Formula; Symmetry; Case; Method; Remark; Density of states within about 0.4 eV of the Fermi level [states/eV per atom]
SnFeGe (tin iron germanide); Ima2, #46; spin-unpolarized; PBE+D2; doubtful; 1.019